Crystal  Symmetry  System  Method  Remark  Result
water attack on Si(OH)F2-H with Si–H bond rupture in aqueous media  -  neat H₂O, associative path, 3 added explicit H₂O  DLPNO-CCSD(T)/CBS//B3LYP-D4 plus ωB97M-V/SMD solvation  this method missed its lab check  ΔG_RC relative to isolated reactants (T = 25 °C) 17.2 kJ mol⁻¹; first transition-state free energy referenced to the reactants at infinite separation (silicon–oxygen bond formation, 25 °C) 25.1 kJ mol⁻¹; ΔG(INT) vs. separated reactants (adduct, 25 °C) 22.6 kJ mol⁻¹; G(TS2) − G(separated reactants) for Si–H cleavage with 3 H transfers at 25 °C 87.1 kJ mol⁻¹; product-complex free energy at 25 °C, referenced to the free reactants -80.8 kJ mol⁻¹
amorphous SiOₓ with x = 1.75 (modelled as Si40O70)  -  reaction Si-O + NH3 → Si-NH2 + H-O of one molecule with one Si-O bond, at one 1.63 Å bond picked as typical, with the attacked Si bonded to 3 O and 1 Si, and the leaving O to 2 Si at an angle of 144° to the bond  rev-vdW-DF2 on r2SCAN+rVV10 geometries  the same calculation in r2SCAN+rVV10 missed its lab check on reaction energies; the glass is a bond-switching model; other bonds change too  ΔE_rxn (vs. free molecule + empty glass, negative = favourable) 1.20 eV
γ-zirconium monohydride  P4_2/mmc  r2SCAN-relaxed structure  PBEsol + Boltzmann transport with a constant mean free path  not checked against measurements  transverse orbital magnetoresistance Δρ/ρ at Bλ = 100 T nm (averaged over three axes) 0.77 %; transverse orbital magnetoresistance Δρ/ρ at Bλ = 1000 T nm (averaged over three axes) 33 %; orbital Δρ/ρ (B ∥ I, three-axis average, Bℓ = 100 T nm) 0.14 %; orbital Δρ/ρ (B ∥ I, three-axis average, Bℓ = 1000 T nm) 5.3 %
reduced-density amorphous InGaZnO4 (ρ = 5.53 g cm⁻³)  -  O atom (bonded to 1 In and 2 Ga; 3.88 Å from the defect) at an O vacancy (charge 0; the missing O was bonded to 3 In and 1 Zn; nearest metals In at 1.7 Å, Zn at 2.0 Å, In at 2.5 Å, In at 2.9 Å and In at 2.9 Å)  LAK on r2SCAN geometries  such values missed their lab check; a learned potential made the glass  ¹⁷O quadrupolar coupling constant C_Q 5.61 MHz
non-crystalline Si3N4 with 4.3 surface NH2 and 4.3 surface NH per square nanometer  -  reaction [C2H2N3]* + MoO2Cl2 → Cl* + [C2H2N3]MoO2Cl at a full inhibitor layer of 1,2,4-triazole (bound by triazole + NH2* → C2H2N3* + NH3; 3.4 per nm²), less one molecule per cell,, at a gas pressure of 10 Pa, in a 1.16 nm² simulation cell  transition-state theory on ωB97M-V//r2SCAN+rVV10  not checked against measurements; its edge-sharing tetrahedra may be unusually reactive; one patch of a glass that a learned potential made; the slab has a lower form; with estimated vibrations  log10 of the forward rate constant from the adsorbed state (s⁻¹) at 400 °C -9.2
amorphous In-Ga-Zn-O (In:Ga:Zn = 2:1:1)  -  In atom (bonded to 5 O and 1 H; to 6 O without the defect; 2.24 Å from the defect) at an O vacancy holding two H (charge +2; as one H on metal and a hydroxyl; the missing O was bonded to 2 In and 2 Zn; nearest metals Zn at 1.9 Å, In at 2.2 Å, In at 2.2 Å, Zn at 2.6 Å and Zn at 3.5 Å)  LAK on r2SCAN geometries  such values missed their lab check, which had only other elements; a learned potential made the glass; the sign means little, as η is near 1  ¹¹⁵In quadrupolar coupling constant C_Q 138 MHz
bond scission in SiBr2Cl2* yielding SiBr2Cl* + Cl* on hexagonal MoSi2(10-11) terminated by Si atoms  -  -  RPBE//rev-vdW-DF2  not checked against measurements; the surface itself rearranges  reaction energy for separately adsorbed reactants and products -0.16 eV
CF3OCHF2(g) dissociating to CF3O(g) and CHF2(g)  -  parent molecule: difluoromethyl trifluoromethyl ether  B2GP-PLYP-D3(BJ)//ωB97X-D3(BJ)  not checked against measurements  ΔE_diss(0 K) 4.41 eV